Computed values

We ran B2GP-PLYP-D3(BJ)//ωB97X-D3(BJ) on the gas-phase dissociative ionization e⁻ + Rh(allyl)(CO)2 → Rh(CO)2 + allyl⁺ + 2 e⁻ (remark: not checked against measurements) and found that its thermochemical threshold E<sub>th</sub>(0 K) is 11.48 eV. We ran r²SCAN-D4//ωB97X-D3(BJ) on the gas-phase ion-pair formation e⁻ + Ru(CO)3(PH3) → Ru(CO)2(PH3)⁻ + CO⁺ + e⁻ (remark: not checked against measurements) and found that its thermochemical threshold E<sub>th</sub>(0 K) is 14.40 eV. When e + SiFI<sub>2</sub> → I + SiFI+ + 2e (dissociative ionization, gas phase) is calculated with r²SCAN-D4//ωB97X-D3(BJ) (remark: not checked against measurements), the thermochemical threshold E<sub>th</sub>(0 K) is 10.92 eV. When the gas-phase DEA reaction AuCl<sub>2</sub> + e⁻ → AuCl + Cl⁻ is calculated with r²SCAN-D4//ωB97X-D3(BJ) (remark: not checked against measurements), the thermochemical threshold E<sub>th</sub>(0 K) is -0.55 eV.